Simulation summary

Formula	System	Functional	Remark	Ground-state QTAIM charge of W [e]	q_Bader(W) with the core hole (hole charge included) [e]	Initial-state ΔBE(W 4f7/2) range across like atoms (max − min) [eV]
bare W(110)	surface W atom (bonded to 10 W, and to Cl of the adsorbate; level with the adsorbate-free surface's top heavy atom; one of 4 alike) beside reacted SiH2Cl2 (split into SiH2 (on W) and 2 × Cl (on W)), coverage 0.88 per nm²	r2SCAN on r2SCAN+rVV10 geometries	other products may be lower	0.13	-0.43	0.12